DFT results

[r2SCAN+rVV10 with HSE06 band edges] Fm-3m Ag(100) on R-3 Ba2BiSbO6(11-20) (remark: this method failed a lab check: a barrier's change between two metals on one substrate): n-type barrier height = 1.38 eV, p-type barrier height = 1.32 eV
[r2SCAN+rVV10 with HSE06 band edges] P63/mmc Tb(0001) on R-3m Ba3Nb2O8(01-15), fit 2 (remark: this method failed a lab check: a barrier's change between two metals on one substrate; 4f levels left out): n-type barrier height = 1.06 eV, p-type barrier height = 5.13 eV